Calculated properties

bare W(110), surface W atom (bonded to 10 W, and to O and C of the adsorbate; level with the adsorbate-free surface's top heavy atom; one of 3 alike) beside intact adsorbed Mo(CO)6, coverage 0.88 per nm² by r²SCAN ΔSCF on r²SCAN+rVV10 geometries (remark: its lab check passed, but had no case like this; at best metastable, as a reacted form is lower) → tungsten 4f7/2 electron binding energy below the Fermi level after calibration against a single experimental peak 31.35 eV, W 4f7/2 binding energy shift relative to the substrate peak -0.04 eV, initial-state part of BE(W 4f7/2) − BE(substrate W 4f7/2) 0.05 eV, final-state contribution to the W 4f7/2 core-level shift relative to the substrate peak -0.09 eV